Task: estimate the hybrid DFT (HSE06) result for stillwellite-type LaSiBO5 [P3_1].
Answer: calculated direct band gap 7.18 eV

Q: What does hybrid DFT (HSE06) give for Al2SiTe [I-42d]?
A: The calculated direct band gap is 1.58 eV and the calculated band gap with SOC is 1.45 eV.